Calculated properties

formula & space group & case & method & remark & computed energy gap [eV] \\
\hline
sodium disulfide & R3m & - & GLLB-SC & - & 2.8 \\
Sc4TiVCo6 & C2/m & - & DFT (r2SCAN) & doubtful & 0.0 \\
Ti3B2 & P4/mbm & on the lattice of V3B2 & HISS & - & 0.0 \\
SrAuZn2Ge & I4mm & on the lattice of CaAuZn2Ge & AM05 & - & 0.0 \\